{"compound": "silver indium diselenide", "space_group": "P3m1, No. 156", "method": "LDA", "elastic constant C33 [GPa]": 84.16, "elastic constant C44 [GPa]": 9.22}
{"compound": "LuScNi2Sb2", "space_group": "R3m, No. 160", "method": "PBEsol", "elastic constant C33 [GPa]": 196.1, "elastic constant C44 [GPa]": 73.09, "Poisson's ratio (Hill average)": 0.239, "longitudinal speed of sound in a polycrystal [km/s]": 4.910, "transverse speed of sound in a polycrystal [km/s]": 2.876, "elastic Debye temperature [K]": 355.6}
{"compound": "CdZrN2", "space_group": "R-3m, No. 166", "method": "PBEsol", "elastic constant C33 [GPa]": 280.6, "elastic constant C44 [GPa]": 24.77, "Poisson's ratio (Hill average)": 0.347}
{"compound": "Mg4Zn3CdTe8", "space_group": "R3m, No. 160", "method": "PBEsol", "elastic constant C33 [GPa]": 71.05, "elastic constant C44 [GPa]": 12.64, "highest zone-centre vibration of the computed cell [cm⁻¹]": 280.5, "energy of mixing from MgCdTe2 and MgZnTe2 in the R3m structure [meV/atom]": 1.565}